According to r2SCAN, C on O's site in HfO2 (Pca21) (charge +2, at a 4-fold site of O, C1 symmetry, local vibrational mode: the 2nd highest of 2, an asymmetric O-C-Hf stretch) (remark: its lab check passed, but had no case like this; may lie within the host's longitudinal optical band) has an isotope shift of the harmonic wavenumber (¹³C in place of ¹²C at the defect's C) of -22.7 cm-1 and an isotope shift of the harmonic wavenumber (¹⁸O in place of ¹⁶O at an O 1.51 Å from the defect's C) of -6.9 cm-1.
At the r2SCAN level, a pair made of S incorporated on the N sublattice and B incorporated on the Ga sublattice in wurtzite gallium(III) nitride (P6<sub>3</sub>mc, No. 186) (charge +1, Cs symmetry, local vibrational mode: the 3rd highest of 8) (remark: may lie within the host's longitudinal optical band) shows an isotope shift of the harmonic wavenumber (¹⁰B in place of ¹¹B at the defect's B) of 10.7 cm-1.